Simulation summary

BeSnP2 [I-42d], temperature: 300, grain: 20, mass of: Be, mass: 118.7 / Boltzmann equation in PET-MAD, on a structure that the potential relaxed and DFT didn't, with Be's mass set to 118.7 / mean lattice thermal conductivity in grains of 20 nm at 300 K by the Boltzmann equation in a learned potential, with one element's mass changed: 5.66 W/(m K)
tetragonal BeCu2GeS4 [I-4], temperature: 300, grain: 20, mass of: Cu, mass: 6.9 / Boltzmann equation in PET-MAD, on a structure that the potential relaxed and DFT didn't, with Cu's mass set to 6.9 / mean lattice thermal conductivity in grains of 20 nm at 300 K by the Boltzmann equation in a learned potential, with one element's mass changed: 4.74 W/(m K)